DFT results

According to DFT-HSE06, AgCu2I4 [P-42m] (+2.4% biaxial strain in the (001) plane, other dimensions held) has a calculated band gap of 0.00 eV.
At the SCAN level, Si2Te [Cmcm] (at 8 GPa) shows a calculated band gap of 0.00 eV.